DFT (PBE) predicts that C3 Mo4 Si3 W2 (P321) (remark: doubtful: it includes the strain energy of another functional's geometry) has a mixing enthalpy with respect to P-6m2 Mo2CSi and P-6m2 W2CSi of -3.849 meV atom⁻¹.